compound & symmetry & system & functional & remark & top zone-centre optical mode [1/cm] \\
\hline
C4H5BrN2O & P-1, triclinic & at a pressure of 2 GPa & PET-OMat-S+D3(BJ) (machine-learned potential) & without LO-TO splitting & 3539 \\
C8H8N2O2 & C2/c, monoclinic & - & rVV10 & without LO-TO splitting & 3126 \\
Pb2CSn & Ama2 & - & MACE-MPA-0 (machine-learned potential) & without LO-TO splitting & 464 \\
TiMnCo4Si2 & P4/nmm, tetragonal & - & PBEsol & without LO-TO splitting & 389 \\
Cr6WSi & Pm-3, cubic & - & HSE06 & without LO-TO splitting & 384 \\
Au7Ag2 & P-31m & - & HSE06 & without LO-TO splitting & 142 \\
Rh3B2 & Imma, orthorhombic & - & MACE-MPA-0 (machine-learned potential) & without LO-TO splitting & 661 \\
CdSc4Sb4Se & R3m, rhombohedral & - & PET-MAD-S 1.6 (machine-learned potential) & without LO-TO splitting & 285 \\
C10F4N4S4 & P2_1/c, monoclinic & - & rVV10 & without LO-TO splitting & 1544 \\
Na2AgPS4 & I-4, tetragonal & - & PET-MAD-S 1.6 (machine-learned potential) & without LO-TO splitting & 511 \\
TiNbBi & P4/nmm, tetragonal & - & HISS & without LO-TO splitting & 286 \\
Pd2Pt2Ni7 & C2/m & - & PET-OMat-S (machine-learned potential) & without LO-TO splitting & 250 \\
InB4N5 & I-4 & - & PBEsol & without LO-TO splitting & 1003 \\
Ca4SbAsBr2 & I-4m2, tetragonal & - & PET-OMat-S (machine-learned potential) & without LO-TO splitting & 210 \\
CoPt2AgAl4 & Pmmm, orthorhombic & - & MACE-MPA-0 (machine-learned potential) & without LO-TO splitting & 359 \\
C6H4N2Se & P21/c & at 3 GPa & PET-OMAD-S+D3(BJ) (machine-learned potential) & without LO-TO splitting & 3122 \\
MgHg2S2Se & Cmc2_1, orthorhombic & - & PET-OMat-S (machine-learned potential) & without LO-TO splitting & 327 \\
C15 ZrCo2 & Fd-3m, cubic & (001)-plane biaxial strain: +1% & EAM (force field) & without LO-TO splitting & 373 \\
V3Cr3Sb2 & R32, rhombohedral & - & SevenNet-l3i5 (machine-learned potential) & without LO-TO splitting & 302 \\
RuNi2Al3 & P-3m1, trigonal & - & PBEsol & without LO-TO splitting & 369 \\
InAl3Sb3As & P3m1, trigonal & - & PBEsol & without LO-TO splitting & 345 \\
C4H10N2O4 & P2_12_12_1, orthorhombic & at a pressure of 8 GPa & PET-MAD-S 1.6+D3(BJ) (machine-learned potential) & without LO-TO splitting & 3661 \\
SbTlF6 & R-3, rhombohedral & - & PBEsol & without LO-TO splitting & 622 \\
ordered Ge0.875Si0.125 & P-4m2, tetragonal & +2% uniaxial deformation along [100] & Tersoff (force field) & without LO-TO splitting & 428 \\
AuIn5 & Cmmm & - & PET-OMat-S (machine-learned potential) & without LO-TO splitting & 103 \\
cubic Laves phase PuPt2 & - & - & MACE-MPA-0 (machine-learned potential) & without LO-TO splitting & 201 \\
In4AlP3Bi2 & I-4m2 & - & PBEsol & without LO-TO splitting & 311 \\
AgSbS2 & Pnma, orthorhombic & - & MACE-MPA-0+D3(BJ) (machine-learned potential) & without LO-TO splitting & 321 \\
C2H4N2S2 & P2_1/c, monoclinic & at a pressure of 4 GPa & rVV10 & without LO-TO splitting & 3046 \\
Ga4AlInN6 & Cmmm, orthorhombic & +0.8% uniaxial deformation along [001] & PBEsol & without LO-TO splitting & 674 \\
Pd5Pt & P-62m, hexagonal & - & HSE06 & without LO-TO splitting & 205 \\
Gd3MgCd12 & P-6m2, hexagonal & - & PET-OMat-S (machine-learned potential) & without LO-TO splitting & 152 \\